Computed values

When Co [P63/mmc] (in tension along [0001], other stresses relaxed) is calculated with PBEsol, the length of the most stretched Co–Co bond at 0% tensile strain is 2.439 Å, the length of the most stretched Co–Co bond at 1% tensile strain is 2.454 Å, the length of the most stretched Co–Co bond at 2.5% tensile strain is 2.476 Å, the length of the most stretched Co–Co bond at 5% tensile strain is 2.514 Å, the length of the most stretched Co–Co bond at 7.5% tensile strain is 2.552 Å and the length of the most stretched Co–Co bond at 10% tensile strain is 2.591 Å.